When an O atom (bonded to 1 In and 2 Ga at 1.82 to 2.14 Å) in amorphous oxide of In and Ga in the atomic ratio 1:2 (defect-free, quenched sample 4) is calculated with r2SCAN meta-GGA (remark: such values missed their lab check; a learned potential made the glass), the C_Q (e²qQ/h) of ¹⁷O is 5.79 MHz and the EFG asymmetry parameter η is 0.39.